DFT results

r2SCAN run on low-density non-crystalline InGaZnO4 (mass density 5.24 g/cm³), Zn atom (bonded to 4 O; 2.98 Å from the defect) at an O vacancy (charge 0; the missing O was bonded to 1 In, 1 Ga and 1 Zn; nearest metals Ga at 1.4 Å, Zn at 1.8 Å, In at 2.2 Å, Zn at 3.0 Å and In at 3.5 Å) (remark: such values missed their lab check; a learned potential made the glass) finished: quadrupole coupling C_Q of ⁶⁷Zn = 25.3 MHz, field-gradient asymmetry η = 0.70